Computed values

zinc blende AlN doped with 33.3% Dy on the cation sites, stress-free, Al32Dy16N48 SQS supercell, one configuration / GGA-PBEsol (remark: not checked against measurements) / energy referenced to the wurtzite polymorph 88.6 meV per formula unit
rock salt AlN with Be on 8.33% of the cation sites and O on 8.33% of the anion sites, stress-free, one quasi-random Al44Be4N44O4 cell / r²SCAN (remark: the same calculation in r2SCAN+rVV10 missed its lab check) / energy referenced to the wurtzite polymorph 346.8 meV per formula unit
Ca-doped Al0.75Sc0.25N in the planar-constrained layered hexagonal phase (18.8% cation substitution, compensating vacancies at 6.25% of N sites), stress-free, Al27Sc12Ca9N45 SQS supercell, one configuration / HSE06 on r²SCAN+rVV10 geometries (remark: not checked against measurements) / energy referenced to the wurtzite polymorph 26.2 meV per formula unit
zinc blende Zn0.67Mg0.33O with Ga on 12.5% of the cation sites and compensating vacancies on 6.25% of the cation sites, stress-free, one quasi-random Zn23Mg16Ga6O48 cell / HSE06 on r²SCAN+rVV10 geometries (remark: not checked against measurements) / energy referenced to the wurtzite polymorph 46.0 meV per formula unit
rocksalt-structured Ga0.75Sc0.25N with substitutional Al at a cation fraction of 25%, stress-free, Ga24Sc12Al12N48 SQS supercell, one configuration / HSE06 on r²SCAN+rVV10 geometries (remark: the same calculation in r2SCAN+rVV10 missed its lab check) / energy referenced to the wurtzite polymorph 424.1 meV per formula unit
rock salt AlN with Sc on 16.7% of the cation sites, stress-free, one quasi-random Al40Sc8N48 cell / GGA-PBEsol (remark: the same calculation in r2SCAN+rVV10 missed its lab check) / energy referenced to the wurtzite polymorph 118.4 meV per formula unit
layered hexagonal GaN (layers constrained to be planar) with 16.7% of the cations replaced by Sc atoms that fill adjacent basal planes one after another, Ga40Sc8N48 cell at its equilibrium lattice parameters / r²SCAN+rVV10 (remark: not checked against measurements) / energy referenced to the wurtzite polymorph 360.2 meV per formula unit
Ca+Ta co-substituted rocksalt GaN (cation-site fractions: 4.17% Ca, 2.08% Ta), stress-free, Ga45Ca2TaN48 SQS supercell, one configuration / DFT-LDA (remark: the same calculation in r2SCAN+rVV10 missed its lab check) / energy referenced to the wurtzite polymorph 746.8 meV per formula unit
zinc blende AlN doped with 37.5% Sc on the cation sites, stress-free, Al30Sc18N48 SQS supercell, one configuration / GGA-PBEsol (remark: not checked against measurements) / energy referenced to the wurtzite polymorph 104.7 meV per formula unit
zincblende Al0.67Sc0.33N with 6.25% Si and 2.08% charge-compensating vacancies on the cation sublattice, stress-free, Al28Sc16Si3N48 SQS supercell, one configuration / HSE06 on r²SCAN+rVV10 geometries (remark: not checked against measurements) / energy referenced to the wurtzite polymorph 104.5 meV per formula unit
zinc blende Al0.75Sc0.25N with P on 8.33% of the anion sites, stress-free, Al36Sc12P4N44 SQS supercell, one configuration / DFT-LDA (remark: not checked against measurements) / energy referenced to the wurtzite polymorph 109.5 meV per formula unit
Al0.83Sc0.17N:Y (16.7 cat%), layered hexagonal structure with the layers fixed flat, stress-free, Al32Sc8Y8N48 SQS supercell, one configuration / r²SCAN+rVV10 (remark: not checked against measurements) / energy referenced to the wurtzite polymorph 149.5 meV per formula unit